Simulation summary

We ran DFT-r2SCAN on an extra La atom in organosilicate glass (SiCOH) with two methyl groups to three Si (charge +1, mean over cells' lowest sites) (remark: the glass is a bond-switching model) and found that its Bader partial charge of lanthanum is 2.21 e and its spin moment of the whole cell (N↑ − N↓) is 0 μB.